## clean Ru(0001) surface, reaction RuO4 → RuO3* + O*, 1.01 nm² cell
RPBE//r²SCAN+rVV10 results
remark: not checked against measurements; other bonds change too; the path was followed in a higher electronic state
ΔEr for forming the adsorbed products from the non-interacting reactants, with the surface annealed: -2.85 eV

## clean TiN(100), reaction RuCp2 → C10H9Ru* + H* (by C-H scission, on the surface's metal atoms; RuCp2 = bis(cyclopentadienyl)ruthenium), 1.16 nm² cell
RPBE//r²SCAN+rVV10 results
remark: not checked against measurements; a structure isn't fully relaxed
reaction energy with the products still adsorbed, referenced to the separated reactants: 2.10 eV

## otherwise clean Si(001)-2×1, with one C atom in the nearest like top site that isn't bonded to the site, reaction Cl* + H* → HCl(g) (recombinative desorption) at neighbouring atoms of two dimers in one row (Si-Cl and Si-H), 2.36 nm² cell
HSE06-D3(BJ)//r²SCAN+rVV10 results
remark: not checked against measurements; a state with two lone dangling bonds may have a lower, spin-polarized form
overall reaction energy, products separated: 2.70 eV

## Si(100) 2×1 with both atoms of every dimer bearing one H, etch step H(g) → H (on its neighbour Si), with the surface's Si-Si parted (the first reaction of H• near the Ge-Si back bond of (*Si)2(*SiH)GeH; Ge in place of the reacting Si atom), 1.18 nm² cell
RPBE//r²SCAN+rVV10 results
remark: not checked against measurements
energy of reaction, separated reactants to product: -0.88 eV

## amorphous SiO2 with 4.1 OH per nm², reaction O-H* + MoCl5 → O-MoCl4* + HCl at a full inhibitor layer of (dimethylamino)trimethylsilane (bound by SiMe3(NMe2) + H* → SiC3H9* + C2H7N; 2.8 per nm²), 1.45 nm² cell
optB88-vdW//r²SCAN+rVV10 results
remark: not checked against measurements; one patch of a glass that a learned potential made; the slab has a lower form
reaction energy with the products still adsorbed, referenced to the separated reactants: 1.23 eV

## CH₃NCH₂* ⟶ CH₃NCH* + H* dissociation on the mixed Ru/Si-terminated (110) facet of RuSi (CsCl type)
RPBE//rev-vdW-DF2 results
remark: not checked against measurements
ΔrE for separately adsorbed species: 0.00 eV

## reaction step Ta(NH)F₃(ad) → Ta(HF)NF₂(ad) over ε-TaN(101̄1) with nitrogen termination
rev-vdW-DF2 results
remark: this method puts whole depositions too far uphill
ΔrE for separately adsorbed species: 1.60 eV

## surface reaction CHOH_ads → CH_ads + OH_ads over Cu(111)
RPBE//rev-vdW-DF2 results
remark: not checked against measurements
ΔrE for separately adsorbed species: 0.12 eV

## the reaction SiI3N(CH3)2* → N(CH3)2* + SiI3* on Si-terminated Mo3Si(110)
rev-vdW-DF2 results
remark: not checked against measurements; an adsorbate has partly split
ΔrE for separately adsorbed species: -1.15 eV

## surface step NH₃* + Cl* → NH₂* + HCl* on the Al/Co-terminated (110) face of CoAl
optB88-vdW//rev-vdW-DF2 results
remark: not checked against measurements
ΔrE for separately adsorbed species: 1.52 eV

## the reaction cyclo[CCCH2CHCCHCHCH2]* + O* → cyclo[CCCH2CHCCCHCH2]* + OH* on Rh(211)
r²SCAN+rVV10//rev-vdW-DF2 results
remark: not checked against measurements; the slab's lower magnetic state isn't used
ΔrE for separately adsorbed species: -0.52 eV

## clean W(110) surface, reaction [C5H4N]* + Hf(NMe2)4 → NMe2* + [C5H4N]Hf(NMe2)3* (Hf(NMe2)4 = tetrakis(dimethylamido)hafnium) at a full inhibitor layer of pyridine (bound by pyridine → C5H4N* + ½ H2; 4.7 per nm²), less one molecule per cell,, 1.48 nm² cell
rev-vdW-DF2//r²SCAN+rVV10 results
remark: not checked against measurements
reaction energy with the products still adsorbed, referenced to the separated reactants: -0.12 eV